DFT results

| formula | symmetry | case | method | remark | result | experimental value |
|---|---|---|---|---|---|---|
| AuPt3 | Pm-3m | same cell size and shape as Ni3Au | WC | - | lowest optical phonon at the zone centre (negative if imaginary) 205.3 cm⁻¹ | - |
| ordered HgS0.5Te0.5 | Cm | - | DFT-PBE | - | mean distance from the Hg site to its 4 nearest neighbours 2.747 Å | - |
| MnP-type NiSi | Pnma | +1.6% biaxial strain in the (001) plane | DFT (r2SCAN) | doubtful: the k-mesh, or the interpolation on it, may be too coarse | density of states within about 0.2 eV of the Fermi level 0.241 states/eV per atom | - |
| ordered Hf0.2Zr0.8O2 | R-3m | P = 20 GPa | DFT-PBE | - | hole mass (harmonic mean over directions) 0.708 m_e | - |
| MgSc2FeSn3 | Pnma | - | DFT-PBE | - | lattice constant a 12.85 Å; lattice constant b 4.461 Å; lattice constant c 10.81 Å | - |
| Cs5Fe2O5Rb | Cm | - | PBE+U | - | largest spin moment on one atom 3.660 μB | - |
| MoP | P63/mmc | - | DFT-PBEsol | doubtful | density of states at the Fermi level 0.448 states/eV per atom | - |
| PtSe4V | C2/m | under biaxial strain of -2.4% in the (100) plane | PBE+D3(BJ) | - | magnetic moment 0.2 μB per atom | - |
| Al2LaLuO6 | I-42m | - | DFT-PBE | - | formation energy -3.3 eV per atom | - |
| Cu4CdZnSn2S8 | P-42m | +1% biaxial strain in the (001) plane, other dimensions held | DFT-PBEsol | - | energy relative to the unstrained cell 1.793 meV/atom; mean in-plane stress, positive in tension 1.572 GPa | - |
| BaO6Ru2Sr | P4/mmm | - | MACE-MPA-0 (machine-learned potential) | without LO-TO splitting | highest zone-center phonon 594 cm⁻¹ | - |
| B4MoV | Pmmm | - | DFT-PBEsol | - | volume 8 Å³ per atom | - |
| ScCo6Ge6 | P6/mmm | - | DFT-PBEsol | - | density of states within about 0.4 eV of the Fermi level 0.745 states/eV per atom | - |
| cubic perovskite CsF3Hg | Pm-3m | (001) in-plane biaxial strain of +2.4%, no out-of-plane cell relaxation | DFT-PBEsol | - | energy relative to the unstrained cell 7.090 meV/atom; mean in-plane stress, positive in tension 2.781 GPa | - |
| FeNi3B4 | Cm | +1.5% shear strain between [010] and [001] | SevenNet-0 (machine-learned potential) | - | energy relative to the unstrained cell 0.441 meV/atom; shear stress 1.176 GPa | - |
| ordered Sn0.25Si0.25Ge0.5 | C2/m | under biaxial strain of +2% in the (001) plane | GFN1-xTB (tight binding) | - | volume 26 Å³ per atom | - |
| AgLaO6Ti2 | P4/mmm | under biaxial strain of +3.6% in the (001) plane | DFT-PBE | - | lattice constant a 4.032 Å; lattice constant c 7.693 Å; density 5.822 g/cm³; mean distance to the nearest neighbour 2.125 Å; shortest distance from Ag to its first shell of neighbours 2.851 Å; longest distance from Ag to its first shell of neighbours 2.906 Å | - |
| BiO3Ti | Pm-3m | P = 6 GPa | DFT-PBE | - | density of states within about 0.2 eV of the Fermi level 0.463 states/eV per atom | - |
| AlAsInSb | R3m | under biaxial strain of -1.2% in the (0001) plane | PET-OMAD-S (machine-learned potential) | - | volume 28 Å³ per atom | - |
| Ga2LaNi | Cmmm | - | PET-OMAD-S (machine-learned potential) | - | volume 19 Å³ per atom | - |
| InGaAlAs3 | P3m1 | +1.5% uniaxial strain along [11-20], other dimensions held | DFT-PBE | without LO-TO splitting | highest zone-center phonon 343 cm⁻¹ | - |
| Co3Ni3Sn2 | Pmm2 | - | DFT-PBE | - | density of states within about 0.2 eV of the Fermi level 1.377 states/eV per atom; spin polarisation near the Fermi level -62.01 %; largest spin moment on one atom 1.287 μB | - |
| LiPdPt6 | P4/mmm | -1% [001] uniaxial strain | DFT-PBEsol | - | density of states within about 0.2 eV of the Fermi level 1.010 states/eV per atom; energy relative to the unstrained cell 0.711 meV/atom; uniaxial stress, positive in tension -1.804 GPa | - |
| SrSnO3 | Imma | - | DFT-PBEsol | without LO-TO splitting | highest zone-center phonon 729 cm⁻¹ | - |
| Li8O6Zr | R-3 | - | HSE06@PBE | - | theoretical smallest direct gap 7.234 eV | - |
| rhombohedral S2W | - | P = 1.5 GPa | GW (G0W0@PBE) | - | theoretical band gap 1.2 eV | S2W (3R, R3m) at ambient pressure: optical gap 2.07 eV |
| CuPt-type In0.5Ga0.5P | - | - | DFT-PBEsol | - | theoretical band gap 0.7 eV | band gap 1.85 eV (CuPt-ordered, 298 K, ordered alloy, smallest gap observed) |
| NbS4Sb | P-6m2 | (0001) in-plane biaxial strain of +2%, no out-of-plane cell relaxation | PBE+D3(BJ) | - | lowest optical phonon at the zone centre (negative if imaginary) 22.87 cm⁻¹ | - |
| B3CrFe2 | Amm2 | - | MACE-MPA-0 (machine-learned potential) | - | shear modulus (Hill average) 178.0 GPa; Young's modulus (Hill average) 425.5 GPa | - |
| Ru2FeSi | Fm-3m | - | RPBE | - | mean Fermi velocity 3.390 10⁵ m/s; spin polarisation near the Fermi level 61.02 %; largest spin moment on one atom 3.011 μB | ordered moment 3.7 μB (Heusler, L21/B2, for Fe, 4.2 K) |
| Se4SnW | Pmn21 | - | rev-vdW-DF2 | - | density 6.968 g/cm³; mean distance to the nearest neighbour 2.553 Å; lattice constant a 3.588 Å; lattice constant b 6.921 Å; lattice constant c 11.87 Å; mean distance from the Se site to its first shell of neighbours 2.643 Å | - |
| Ca6MnN5 | P63/mcm | without spin polarization | DFT (r2SCAN) | - | theoretical band gap 0.0 eV | - |